Simulation summary

LDA predicts that Sn2SiGeO8 (Imm2, orthorhombic) (remark: doubtful: it includes the strain energy of another functional's geometry) has an energy relative to the composition-weighted average of SnGeO4 and SnSiO4 in their I41md forms of 2.289 meV/atom.